Within mBJ, CaY2Ta2O9 in I4/mmm (P = 4 GPa) (remark: doubtful) is found to have a directional harmonic mean hole mass ⟨1/mh*⟩⁻¹ of 2.132 m_e.
Within r2SCAN+rVV10, Pb3ZrTi2O9 in Cmmm (P = 4 GPa) is found to have a directional harmonic mean hole mass ⟨1/mh*⟩⁻¹ of 0.476 m_e.